K2Li2HfS4 (potassium lithium hafnium sulfide) (#12) / rev-vdW-DF2 (remark: doubtful: it includes the strain energy of another functional's geometry) / ΔEf -1.60 eV/atom